Simulation summary

crystal, case, functional, remark, solution energy (taking up wurtzite BeO and giving off monoclinic HfO2) [eV per Be]
"slab model of the tetragonal HfO2 (101) surface (P42/nmc, free-standing, 6 cation layers)", "hkl for a 3.6 × 3.6 × 5.2 Å cell, adsorbate-free, 1 Hf → Be substitution + 1 O vacancy per 45 Å² cell, Be in cation layer 1 from the surface", one-shot HSE06 on r²SCAN+rVV10 orbitals and geometries, not checked against measurements; the doped film is only metastable, 0.722